Simulation summary

| Formula | Case | Method | Remark | ¹³⁹La Fermi contact hyperfine coupling [MHz] | Anisotropic HF constant b of ¹³⁹La (defined by A∥ = a + 2b) [MHz] |
|---|---|---|---|---|---|
| A-type lanthanum oxide | Cr on the La site (CrLa), charge -2, spin 5/2, about C1 symmetry, nucleus: La with 7 O at 2.39 to 2.76 Å, 5.4 Å from the atom with the most spin | PBEsol on HSE06 geometries | hardly checked against measurements for such a metal; this charge is never the stable one; the ground state is unsure; the isotropic part lacks core polarization | 3.28 | 0.29 |